Simulation summary

compound & symmetry & case & theory & HSE06+SOC band gap of the bands used [eV] \\
\hline
rhombohedral ordered Ge$_{1.5}$Si$_{0.5}$Te$_3$ & R3 & temperature: 600, bands: hse06, carriers: electrons, doping: 19 & r²SCAN's bands fitted to HSE06's (with spin-orbit coupling) & 1.25 \\